Simulation summary

## H-occupied O vacancy in amorphous In-Mg oxide with In:Mg = 5:1, mean over sites
DFT-r2SCAN results
remark: a learned potential made the glass; not checked against measurements
energy change per H on filling the vacancy from H<sub>2</sub> gas (negative if energy is released), charge state 0 when empty and +1 when filled, E<sub>F</sub> = E<sub>C</sub>: -0.76 eV
energy change per H on filling the vacancy from H<sub>2</sub> gas (negative if energy is released), charge state +2 when empty and +1 when filled, E<sub>F</sub> = E<sub>C</sub>: 0.08 eV